DFT results

At the DFT (PBEsol) level, Zn2WMoN4 [P-6m2] shows a calculated energy gap of 0.22 eV.